Computed values

With DFT (r2SCAN), we obtain for In_Ti× (15-fold site) in Ti3InN (Cmmm) (30-atom supercell, referenced to the pure elements) a defect formation enthalpy ΔHf of 2.50 eV.

With DFT (r2SCAN), we obtain for a neutral B vacancy in NbVB (I4/mmm) (30-atom cell, from the pure elements) a defect formation enthalpy ΔHf of 3.49 eV.

Calculations on V_Sr× in SrAu3Ge (C2/m) (30-atom supercell, referenced to the pure elements) with DFT (r2SCAN) yield a defect formation enthalpy ΔHf of 3.34 eV.

With r²SCAN+SOC, we obtain for V_Si× in BaSi2 (P4332) (48-atom simulation cell, Ba-rich chemical potentials) (remark: doubtful: it includes the strain energy of another functional's geometry) a defect formation enthalpy ΔHf of 0.37 eV.